CaTlSCl (space group R3m, #160), isolated sheet, 1 ML | HSE06 (remark: doubtful) | valence band maximum below the vacuum level: 7.6 eV
NiRe2O8 (space group P-3m1), sheet, 1 layer | r2SCAN+rVV10 | cleavage energy: 0.5 J m⁻²
laitakarite (Bi4Se3) (space group R-3m), Fe substituting for Bi (3-fold site), 25% Fe | HSE06 | theoretical occupied-unoccupied gap: 0.000 eV | total magnetic moment per cell: 3.068 Bohr magnetons | maximum spin magnetic moment on a single atom: 3.355 Bohr magnetons
V3SnSe8 (space group P-3m1) | BEEF-vdW | mean atomic volume: 24 Å³/atom
CuTa2O6 (space group P-1), (001) surface, 5.9 Å film | rMS-RPBEl (remark: not the ground state) | magnetization M: 0.1 μB per atom
Pb5SnSSe5 (space group P1, #1), neutral selenium vacancy (site 2 of 5), 36 atoms per supercell | GW (G0W0@r2SCAN) (remark: doubtful: the cells may differ in a second way, such as a distortion that only some of them made, so their differences needn't come from the stated change) | theoretical largest spacing between adjacent energy levels near the Fermi level: 0.522 eV | theoretical occupied-unoccupied gap: 0.522 eV
Ti4GaGeN2 (space group P-6m2, #187), substitutional zinc on the gallium site, 1/4 substitution | r²SCAN | lattice parameter along the a axis: 3.009 Å | lattice constant c: 13.09 Å | average distance from the dopant site to its 12 nearest neighbors: 2.895 Å | ΔV_atom/V_atom: 0.148 %
Ni2HfGe2 (space group P4/nmm) | r²SCAN | lattice parameter along the a axis: 3.765 Å | lattice constant c: 10.19 Å | volumetric mass density: 10.15 g/cm^3 | nearest-neighbor distance averaged over all atoms: 2.411 Å | shortest interatomic distance d_min: 2.261 Å
SrAu2AgZn2 (space group P-3m1), neutral Au interstitial, 36-atom cell | vdW-DF2 | mean density of states in a window of roughly ±0.4 eV centred on EF: 0.377 states/eV per atom
YFe4As2 (space group P42/mnm, #136) | PBEsol | transverse sound velocity vt of the polycrystalline aggregate: 3.189 km/s | Debye characteristic temperature from elastic data: 446.9 K
PbSi2 (space group P3m1, #156), neutral silicon vacancy (site 1 of 8), 36 atoms per supercell | PBEsol | mean density of states in a window of roughly ±0.4 eV centred on EF: 0.235 states/eV per atom
Ta4VMoC4 (space group P-1) | HSE06 | mean density of states in a window of roughly ±0.4 eV centred on EF: 0.458 states/eV per atom
Sr2ZnNAs (space group P21/m, #11) | r²SCAN | mean atomic volume: 23 Å³/atom
CuIn5Se8 (space group C2, #5), neutral interstitial lithium atom, 28 atoms per supercell | PBEsol | max. displacement of host atoms: 0.470 Å
Zn5HgTe6 (space group P31m, #157) | PBEsol | heat of formation: -0.3 eV/atom
ZrMoO5 (space group C2/c), Cl substituting for O (site 2 of 3), 1 in 20 | DD-r2SCANH | theoretical occupied-unoccupied gap: 3.293 eV | total magnetic moment per cell: 1 Bohr magnetons